First-principles data

At the DFT-LDA level, a 2D form of ZrAsBr (2L, θ = 180°, As atop Br) (remark: doubtful) shows an electron affinity of 3.9 eV.

At the GGA-PBE level, TiCrN2 (P4/mmm) (3/3 SL) (remark: not the ground state) shows a density of states within about 0.4 eV of the Fermi level of 0.576 states/eV per atom, a spin polarisation near the Fermi level of 33.01 % and a largest spin moment on one atom of 2.440 μB.